Computed values

| crystal | case | method | remark | result |
|---|---|---|---|---|
| clean W(110) surface | tricarbonyl(trimethylenemethane)ruthenium adsorbed on a full inhibitor layer of acetic acid (bound by AcOH → C2H3O2* + ½ H2; 7.4 per nm²), less one molecule per cell,, 1.48 nm² supercell, gas pressure 10 Pa | transition-state theory on optB88-vdW//r²SCAN+rVV10 | not checked against measurements; with estimated vibrations | log10 of the fractional coverage of physisorbed or chemisorbed intact molecules in equilibrium with the gas at 250 °C, not counting reactions -10.5 |
| initially bare Cu(111), then modified (added Br: 1.5 per nm²) | recoil ejection of Br from the surface, kick along the outward normal to the Br atom, which has 3 Br-Cu bonds to the surface and is outermost, 0.66 nm² cell at 0 K | DFT-r2SCAN | this method missed its lab check on differences between elements' cohesive energies | unrelaxed binding energy of Br (cost of removal as a neutral atom, all atoms fixed) 3.22 eV |